Calculated properties

| formula | theory | remark | relative energy of the lower-edge step site (terrace = 0) [eV] |
|---|---|---|---|
| single molybdenum adatom at the B-type step edge, with its triangular microfacet, on silver (111) | PBEsol | the adatom is metastable, as it's lower once it enters or rearranges the surface | -0.828 |
| single silver adatom at the B-type step edge, with its triangular microfacet, on zinc (0001) | PBEsol | - | -0.913 |
| single Ta adatom at an A step (with a square microfacet) of Ir(111) | RPBE | - | -1.373 |
| single gold adatom at a close-packed step of Pt(100) | r2SCAN+rVV10 | the program warned about an electronic state | -0.117 |
| single zirconium adatom at a close-packed step of Rh(100) | PBEsol | - | -0.526 |
| single Al adatom at an A step (with a square microfacet) of Ni(111) | RPBE | - | -0.898 |